Calculated properties

Q: What does SG4 give for cubic TiMn4Al (F-43m, No. 216) (-4.5% biaxial strain in the (111) plane)?
A: The reflectance at 589 nm is 69.00 %, the refractive index at 589 nm is 3.559, the extinction coefficient at 589 nm is 5.014, the refractive index at 193 nm is 0.856 and the extinction coefficient at 193 nm is 2.521.

Q: What does HISS give for monoclinic Mn2SiGe (P21, No. 4) (remark: doubtful)?
A: The volume is 17 Å³ per atom.